Simulation summary

hexagonal gallium nitride, Zn_Ga–Mn_Ga center, charge -1, spin 2, about Cs symmetry, nucleus: Ga with 4 N at 1.92 to 1.95 Å, 3.2 Å from the atom with the most spin, mean of 2 alike | DD-PBE0 on HSE06 geometries (remark: the isotropic part lacks core polarization) | Fermi contact term for ⁶⁹Ga: 13.2 MHz | axial hyperfine coupling constant b of ⁶⁹Ga (with A∥ = a + 2b): 0.89 MHz
beta-Ga2O3 (space group C2/m), F on O's site next to Li on Ga's site, charge +2, spin 3/2, on the Ga site with 4 O at a mean 1.84 Å and the O site with 4 Ga at a mean 2.01 Å, about Cs symmetry, nucleus: Ga with 6 O at 1.93 to 2.06 Å, 2.02 Å from the atom with the most spin, mean of 2 alike | PBEsol on HSE06 geometries (remark: the ground state is unsure; the isotropic part lacks core polarization) | Fermi contact term for ⁶⁹Ga: -24.3 MHz | axial hyperfine coupling constant b of ⁶⁹Ga (with A∥ = a + 2b): -0.23 MHz